Simulation summary

## cubic perovskite barium metatitanate, (001) plane strained biaxially by +2%
MACE-MPA-0 (machine-learned potential) results
ΔE vs. the undeformed cell: 9.329 meV/atom
mean biaxial stress (tension positive): 5.470 GPa